Calculated properties

CaYAgGa in F-43m by PBEsol -> density of states within about 0.2 eV of the Fermi level 0.563 states/eV per atom, mean Fermi velocity 5.050 10⁵ m/s, shear modulus (Hill average) 28.33 GPa, Young's modulus (Hill average) 73.31 GPa, elastic constant C11 79.57 GPa, elastic constant C12 49.15 GPa
Co3In2B2 in Cmmm by PET-OMat-S (machine-learned potential) -> shear modulus (Hill average) 56.29 GPa, Young's modulus (Hill average) 150.0 GPa, Poisson's ratio (Hill average) 0.332, longitudinal speed of sound in a polycrystal 5.115 km/s, transverse speed of sound in a polycrystal 2.563 km/s, elastic Debye temperature 375.4 K